{"formula": "Ag₂Pd₂Al₃", "sg": "Imm2", "xc": "DFT (r2SCAN)", "atomic volume [Å³ per atom]": 15}
{"formula": "Rh₂IrAl₃", "sg": "P4/mmm", "xc": "LAK", "density of states N(E) averaged over approximately EF ± 0.2 eV [states/eV per atom]": 0.232}